DFT results

monoclinic Cu2MnHfS4 (Pc) by r2SCAN+rVV10 → V/N 18.5 A^3/atom
trigonal CaAlIO6 (P312), (0001) face by DFT (r2SCAN) (remark: may be polar) → surface energy per unit area 2.42 J m⁻²
SnGe (C2/m) by DFT (r2SCAN) → formation energy from the elements 0.04 eV per atom
trigonal GaNbTe3 (P-3) by r2SCAN+rVV10 → net spin moment 0.00 μB per atom
Bi2Fe3O7 (P21) by r2SCAN+rVV10 → bulk modulus 65 GPa
orthorhombic GaAl(OH)2F4 (Imma) by GW (G0W0 from r2SCAN) → computed band gap 9.54 eV
tetragonal Be3WN4 (I-42m) by DFT (r2SCAN) → shear elastic modulus 117 GPa, Young's modulus E 292 GPa
orthorhombic HfRh2Sn2 (Pmmn) by DFT (r2SCAN) → bulk modulus 142 GPa